At the HSE06 on r²SCAN geometries level, a Ga atom (with a share of the trapped electrons; neighbours O at 1.84, 1.97 and 1.98 Å; nearest metal In at 2.93 Å; 1.61 Å from the defect) at an O vacancy (charge 0; the missing O was bonded to 1 In, 1 Ga and 1 Zn; nearest metals Ga at 1.6 Å, In at 2.4 Å, Zn at 2.5 Å, Zn at 2.8 Å and In at 3.0 Å) in amorphous InGaZnO4 (cooled at 270 K/ps) (remark: such values missed their lab check; a learned potential made the glass; it may ionize in a larger cell) shows a quadrupole coupling C_Q of ⁷¹Ga of -19.0 MHz and a field-gradient asymmetry η of 0.46.